First-principles data

Formula; Symmetry; Theory; Remark; Excess enthalpy over a mechanical mixture of Imm2 Hf2S2TeSe and Imm2 Mo2S2TeSe [meV per atom]
orthorhombic HfMoS2TeSe; Imm2; MS1; doubtful: it includes the strain energy of another functional's geometry; 106.4